Computed values

crystal	space group	method	ε2 at 0.5 eV excluding the intraband (Drude) term	ε2 at 0.75 eV excluding the intraband (Drude) term	ε2 at 1 eV excluding the intraband (Drude) term	ε2 at 1.25 eV excluding the intraband (Drude) term	ε2 at 1.5 eV excluding the intraband (Drude) term	ε2 at 2 eV excluding the intraband (Drude) term
tetragonal RhBa₂SbN	P4/mmm, No. 123	r2SCAN+rVV10	21	14	13	6.9	5.5	4.3